Simulation summary

Task: estimate the DFT-PBEsol result for CuPt-type AgPt.
Answer: mean density of states in a window of roughly ±0.2 eV centred on EF 0.420 states/eV per atom and avg. Fermi velocity vF 8.122 10⁵ m/s

Q: What does DFT-PBEsol give for MoNiSi (F-43m)?
A: The mean density of states in a window of roughly ±0.2 eV centred on EF is 1.078 states/eV per atom, the avg. Fermi velocity vF is 2.106 10⁵ m/s, the spin polarisation near the Fermi level is 19.09 % and the largest local magnetic moment (spin contribution) is 0.727 Bohr magnetons.

Task: estimate the DFT-PBE result for CuHgO4Pb2 (P4/mmm).
Answer: mean density of states in a window of roughly ±0.2 eV centred on EF 0.106 states/eV per atom

Task: estimate the DFT-PBE result for KLaNb2O6 (P4/mmm).
Answer: mean density of states in a window of roughly ±0.2 eV centred on EF 0.297 states/eV per atom